Calculated properties

Al<sub>2</sub>AsSb (P-4m2, no. 115), uniaxial strain ∥ [110]: -2%
functional: DFT (PBEsol)
mean lateral strain ε<sub>lat</sub>: 0.683 %

InBP<sub>2</sub> (P3m1, no. 156), uniaxial strain ∥ [0001]: +3%
functional: r2SCAN meta-GGA
mean lateral strain ε<sub>lat</sub>: -0.689 %

Zr6CoAl2 (P-62m), +4.5% uniaxial strain along [11-20]
functional: DFT (PBEsol)
mean lateral strain ε<sub>lat</sub>: -1.203 %

PbSnSTe (Pmmn), +2.4% uniaxial strain along [001]
functional: DFT (PBE)
mean lateral strain ε<sub>lat</sub>: -0.628 %

PdNi2 (P-3m1), +2% uniaxial strain along [0001]
functional: DFT (PBEsol)
mean lateral strain ε<sub>lat</sub>: -0.484 %

SnGe<sub>4</sub>STe<sub>4</sub> (R3m, no. 160), uniaxial strain ∥ [11-20]: +1%
functional: rev-vdW-DF2
mean lateral strain ε<sub>lat</sub>: -0.321 %

GeBiSb<sub>3</sub>Te<sub>7</sub> (P3m1, no. 156), uniaxial strain ∥ [1-100]: -1.6%
functional: rev-vdW-DF2
mean lateral strain ε<sub>lat</sub>: 0.527 %

IrLaGe (I4<sub>1</sub>md, no. 109), uniaxial strain ∥ [001]: +0.8%
functional: r2SCAN meta-GGA
mean lateral strain ε<sub>lat</sub>: -0.355 %

SnSi<sub>2</sub>Ge<sub>3</sub> (P3m1, no. 156), uniaxial strain ∥ [1-100]: +2.4%
functional: DFT (PBEsol)
mean lateral strain ε<sub>lat</sub>: -0.518 %

Ga<sub>3</sub>InTe<sub>4</sub> (P3m1, no. 156), uniaxial strain ∥ [1-100]: -1%
functional: PBE+D3(BJ)
mean lateral strain ε<sub>lat</sub>: 0.230 %

Zn<sub>3</sub>Cd<sub>2</sub>S<sub>3</sub>Se<sub>2</sub> (R3m, no. 160), uniaxial strain ∥ [0001]: +3%
functional: r2SCAN meta-GGA
mean lateral strain ε<sub>lat</sub>: -0.831 %

AlInMgO<sub>4</sub> (R3m, no. 160), uniaxial strain ∥ [0001]: +1%
functional: DFT (PBEsol)
mean lateral strain ε<sub>lat</sub>: -0.292 %

InGaAlN3 (P3m1), +2.4% uniaxial strain along [0001]
functional: DFT (PBEsol)
mean lateral strain ε<sub>lat</sub>: -0.547 %

Cu2ZnSnS4 (I-4), -2% uniaxial strain along [001]
functional: DFT (PBEsol)
mean lateral strain ε<sub>lat</sub>: 0.796 %

CuAl (P-6m2, no. 187), uniaxial strain ∥ [1-100]: +2%
functional: DFT (PBE)
mean lateral strain ε<sub>lat</sub>: -0.682 %

wurtzite boron monophosphide (P6<sub>3</sub>mc, no. 186), uniaxial strain ∥ [11-20]: -1.5%
functional: DFT (PBE)
mean lateral strain ε<sub>lat</sub>: 0.138 %

GaIn<sub>3</sub>N<sub>4</sub> (P3m1, no. 156), uniaxial strain ∥ [0001]: +1.6%
functional: DFT (PBE)
mean lateral strain ε<sub>lat</sub>: -0.400 %

Hf3CN2 (P-3m1), -2% uniaxial strain along [0001]
functional: DFT-LDA
mean lateral strain ε<sub>lat</sub>: 0.547 %

tetragonal RuNb, uniaxial strain ∥ [110]: -1%
functional: DFT (PBEsol)
mean lateral strain ε<sub>lat</sub>: 0.402 %

hexagonal VWS4 (P-6m2), -1% axial strain in the [1-100] direction
functional: PBE+D3(BJ)
mean lateral strain ε<sub>lat</sub>: 0.170 %

In2GaAlO6 (P-6m2), -1.6% uniaxial strain along [0001]
functional: DFT (PBE)
mean lateral strain ε<sub>lat</sub>: 0.511 %

hexagonal boron nitride, uniaxial strain ∥ [1-100]: +3%
functional: rev-vdW-DF2
mean lateral strain ε<sub>lat</sub>: -0.204 %

Cd<sub>3</sub>Cu<sub>2</sub>P<sub>10</sub> (R3m, no. 160), uniaxial strain ∥ [1-100]: +0.5%
functional: DFT (PBEsol)
mean lateral strain ε<sub>lat</sub>: -0.133 %

T-La2CuO4 (I4/mmm), +1% uniaxial strain along [001]
functional: r2SCAN meta-GGA
mean lateral strain ε<sub>lat</sub>: -0.289 %

Sb<sub>2</sub>B<sub>3</sub>N<sub>5</sub> (R3m, no. 160), uniaxial strain ∥ [0001]: -2%
functional: DFT (PBEsol)
mean lateral strain ε<sub>lat</sub>: 0.121 %

Ti<sub>3</sub>Hf<sub>2</sub>N<sub>5</sub> (R-3m, no. 166), uniaxial strain ∥ [0001]: +2%
functional: DFT (PBEsol)
mean lateral strain ε<sub>lat</sub>: -0.549 %

CoRu<sub>7</sub> (P4/mmm, no. 123), uniaxial strain ∥ [001]: -0.8%
functional: DFT (PBEsol)
mean lateral strain ε<sub>lat</sub>: 0.250 %

Ga<sub>2</sub>In<sub>3</sub>P<sub>4</sub>As (R3m, no. 160), uniaxial strain ∥ [0001]: +1.5%
functional: DFT (PBE)
mean lateral strain ε<sub>lat</sub>: -0.295 %

InY<sub>3</sub>N<sub>4</sub> (R-3m, no. 166), uniaxial strain ∥ [0001]: -2.4%
functional: r2SCAN meta-GGA
mean lateral strain ε<sub>lat</sub>: 0.524 %

Ti3Co3Ge2Si (P-6), +2.4% uniaxial strain along [1-100]
functional: r2SCAN meta-GGA
mean lateral strain ε<sub>lat</sub>: -0.685 %

CSi<sub>5</sub>N<sub>8</sub> (I-4, no. 82), uniaxial strain ∥ [001]: -1%
functional: DFT (PBEsol)
mean lateral strain ε<sub>lat</sub>: 0.319 %

AlBN<sub>2</sub> (P3m1, no. 156), uniaxial strain ∥ [11-20]: -2%
functional: DFT (PBEsol)
mean lateral strain ε<sub>lat</sub>: 0.517 %